Calculated properties

According to BEEF-vdW, a (110) slab of Ti₄TaRu₃Al₂ (space group P4mm) (6.4 Å thick film) has a computed band gap of 0.00 eV.